r2SCAN+rVV10 on rev-vdW-DF2 geometries gives an ordered monolayer of the carboxylic acid C5H10O2 (R-COOH → RCOO* + H*, R = butyl, H* on a surface anion) on bare m-HfO2(001) surface (remark: not checked against measurements; a small difference, which magnifies errors; at one density or more, includes a rearrangement of the surface) a differential reaction energy per molecule from 2.53 to 3.79 molecules/nm² (negative = favorable) of -2.3 eV. r2SCAN+rVV10 gives Pca2₁ Hf0.5Zr0.5O2 with 3.12% Mg on cation sites, compensated by vacancies on 1.56% of O sites ((111) epitaxial film, +3% biaxial strain, alloy modeled by one Zr16Hf15MgO63 SQS, polarization reversal of 32 formula units along the lowest path found without constraints) a transition-state cell volume normalised by the number of cation sites of 34.51 Å^3 and a calculated VBM–CBM gap (at the transition state) of 4.1 eV. RPBE//r2SCAN+rVV10 predicts that the reaction BH3(g) → BH2* + H* (dissociative adsorption) at the two atoms of one dimer (bare Ge and bare Ge) on otherwise hydrogen-covered silicon (001)-(2×1) surface (slab model with a 2.36 nm² lateral cell) (remark: r2SCAN+rVV10 missed its lab check on barriers) has an activation barrier from the adsorbed state of 0.09 eV, an energy of the transition state above the separated reactants of -0.95 eV and a reverse barrier of 0.25 eV. scalar-relativistic r2SCAN predicts that a free pair of neutral nitrogen and lutetium atoms (unrestricted formalism, lowest electronic state obtained) has a net number of unpaired spins at a separation of 0.5 Å of 2, a net number of unpaired spins at a separation of 0.6 Å of 2, a net number of unpaired spins at a separation of 0.7 Å of 2, a net number of unpaired spins at a separation of 0.8 Å of 0.00, a net number of unpaired spins at a separation of 0.9 Å of 0.00 and a net number of unpaired spins at a separation of 1.3 Å of 2. PBEsol predicts that O randomly substituted for N in TiN (titanium nitride) (Fm-3m) (N-site fraction 12%, overall site fraction 5.8/100) has a closest O···O contact of 2.89 Å, a smallest separation between any oxygen atom and its nearest nitrogen neighbour of 2.91 Å, a smallest separation between any oxygen atom and its nearest titanium neighbour of 2.08 Å, a closest N···N contact of 2.94 Å, a smallest separation between any nitrogen atom and its nearest titanium neighbour of 2.00 Å and a closest Ti···Ti contact of 2.80 Å. r2SCAN+rVV10//rev-vdW-DF2 gives the reaction cyclo[C(CH2CH3)CH2CH2CHCHCH]* → cyclo[C(CH2CH3)CH2CHCHCHCH]* + H* on Ru(10-15) (remark: not checked against measurements) an energy change of the surface reaction, each species adsorbed on its own of -0.53 eV. HSE06 on r2SCAN geometries gives the intrinsic stacking fault on (111) in InAs (F-43m) (under 3% tensile strain along the plane's normal, counting the work against that constant stress) (remark: the cell has little or no gap) a potential energy offset for electrons across the fault, cation-face side minus anion-face side of 0.020 eV. ωB97M-V//ωB97X-D3(BJ) predicts that dissociative electron ionisation of an isolated SiF(OSiH3) molecule into Si(OSiH3)⁺, atomic fluorine and 2 outgoing electrons (remark: not checked against measurements) has a thermochemical reaction threshold ΔE(0 K) of 12.67 eV. TASK on r2SCAN geometries gives GaN (P63mc) with O on 2.78% of the N sites (1.2×10²¹ cm⁻³) (periodic array of neutral dopants, at the undoped r2SCAN lattice, no spin-orbit coupling) (remark: not checked against measurements) a free-electron density normalized to the dopant density (n/N_dop) of 1. r2SCAN gives a C interstitial in β-silicon nitride (P6_3/m) (charge -2, C1 symmetry, atom: the defect's C, with 1 N and 3 Si as neighbours) an on-site force constant along the stiffest axis (all other atoms fixed) of 38.6 eV/Å², a self-force constant along the middle principal axis with the rest of the lattice frozen of 35.2 eV/Å² and an on-site force constant along the softest direction (all other atoms fixed) of 20.4 eV/Å². rev-vdW-DF2 predicts that outward diffusion of O at the Ta(110) surface (1.6 O atoms/nm², from its most stable site 2.15 to 4.3 Å deep to that up to 2.15 Å deep) has an overall ΔE‡ (no ZPE correction) of 1.45 eV, a zero-point energy correction to the barrier of -0.02 eV and an attempt frequency ν0 (T = 300 °C) of 5.9e+12 s⁻¹. r2SCAN-D4//ωB97X-D3(BJ) gives the gas-phase dissociative ionization e⁻ + MoMe5 → MoMe4 + CH3⁺ + 2 e⁻ (remark: not checked against measurements) a thermochemical reaction threshold ΔE(0 K) of 11.30 eV. scalar-relativistic r2SCAN gives a free pair of neutral strontium and lanthanum atoms (unrestricted formalism, lowest electronic state obtained) a spin-squared expectation value ⟨S²⟩ at 1.4 Å of 8.76, a spin-squared expectation value ⟨S²⟩ at 1.5 Å of 8.76, a spin-squared expectation value ⟨S²⟩ at 1.6 Å of 3.76, a spin-squared expectation value ⟨S²⟩ at 1.8 Å of 3.77, a spin-squared expectation value ⟨S²⟩ at 2 Å of 3.78 and a spin-squared expectation value ⟨S²⟩ at 2.2 Å of 3.82. HSE06 ΔSCF on r2SCAN+rVV10 geometries predicts that a C atom (in a molecule with no bond to the surface; bonded to 3 H and C; one of 3 alike) of intact adsorbed (2,4-dimethylpentadienyl)(ethylcyclopentadienyl)ruthenium on α-cristobalite SiO2(101) slab with single (Q3) silanols at a coverage of 4.9 nm⁻² (0.61 nm⁻² coverage) (remark: not checked against measurements) has a core-level C 1s binding-energy shift (relative to C bonded to 3 H and C in gaseous Ru(EtCp)(dmpd), 1.50 Å from its heavy neighbour) of -0.05 eV. HSE06 predicts that O_Bi defect in a free-standing BiOCl monolayer (remark: such values missed their lab check) has a (0/-) acceptor level above the valence band of 0.80 eV, a (0/-) acceptor level below the conduction band of 2.97 eV, a (0/-1) transition level referenced to vacuum of -7.38 eV, a (-/2-) double acceptor level above the valence band of 2.39 eV, a (-/2-) double acceptor level below the conduction band of 1.38 eV and a (-1/-2) transition level referenced to vacuum of -5.79 eV. TASK on r2SCAN geometries predicts that GaAs (F-43m) with a substitutional carbon concentration of 1.4×10²¹ cm⁻³ (6.25% of the arsenic sublattice) (non-SOC calculation, ordered array of neutral impurities, host at its undoped r2SCAN lattice constants) (remark: not checked against measurements) has a Fermi level position below the valence band maximum of 0.333 eV and an εc − εF of 1.601 eV.